{"compound": "rock-salt MgS", "space_group": "Fm-3m", "method": "HSEsol", "calculated minimum direct band gap [eV]": 4.92, "mass per unit volume [g cm⁻³]": 2.71, "energy relative to the most stable decomposition products [meV/atom]": -808, "measured": "density 2.68 g/cm³ (pycnometry)"}
{"compound": "ordered Cs3In0.5Ga0.5Nb4W4O24", "space_group": "P1", "method": "r2SCAN+U", "calculated minimum direct band gap [eV]": 2.71, "calculated E_gap with SO coupling [eV]": 2.52}
{"compound": "LiNd3CuHf(SO4)4(TeO3)4", "space_group": "P1", "method": "r2SCAN+U", "remark": "4f levels left out", "calculated minimum direct band gap [eV]": 2.41}
{"compound": "AgHfF7", "space_group": "P21", "method": "HSE06", "calculated minimum direct band gap [eV]": 2.87, "calculated E_gap with SO coupling [eV]": 2.80, "mass per unit volume [g cm⁻³]": 5.54, "energy relative to the most stable decomposition products [meV/atom]": 94}